DFT results

DFT (r2SCAN) gives the Cu3 Mn1 Rb6 S8 Se4 Ta2(113) surface in Fddd, orthorhombic a γ_surf of 0.2 J/m^2.

DFT (r2SCAN) predicts that ThVB2 in Pnma has a net magnetic moment μ of 0.0 μ_B/atom.